Simulation summary

* AgZnPO<sub>4</sub> (space group P2<sub>1</sub>), O<sub>i</sub> defect: r2SCAN with HSE06 band edges (remark: further charges may be stable) zero-phonon line energy E<sub>ZPL</sub> for capture of an electron by the defect with charge -1 0.89 eV, relaxation energy for electron capture in charge state -1 1.34 eV, average vibrational quantum for electron capture by a centre of charge -1 51 meV, classical energy barrier to non-radiative electron capture by the defect in charge state -1 0.04 eV
* NbS<sub>4</sub> (space group C2/c), P<sub>S</sub> defect, site 8f at 0.25 0.44 0.56: r2SCAN+rVV10 with HSE06 band edges zero-phonon line energy E<sub>ZPL</sub> for capture of an electron by the defect with charge 0 0.93 eV, relaxation energy for electron capture in charge state 0 0.16 eV, average vibrational quantum for electron capture by a centre of charge 0 25 meV, lower bound to the Huang-Rhys S factor for electron capture at a centre in charge state 0 6.2, classical energy barrier to non-radiative electron capture by the defect in charge state 0 0.96 eV, emission maximum assuming radiative electron capture by a center of charge 0 0.77 eV